{"formula": "Ba₄Sn₃O₁₀", "sg": "I4/mmm, tetragonal", "xc": "r2SCAN", "combined compliance S11 + S12 (0 K) [1/TPa]": 3.84, "S13 at 0 K [1/TPa]": -1.31, "S33 at 0 K [1/TPa]": 5.28}
{"formula": "monoclinic germanium monoarsenide", "case": "free carriers (electrons)", "xc": "HSE06 + spin-orbit coupling", "peak τ-scaled power factor σS²/τ at 600 K under the constraint abs(S) ≥ 100 μV K⁻¹ [×10¹⁰ W/(m K² s)]": 55}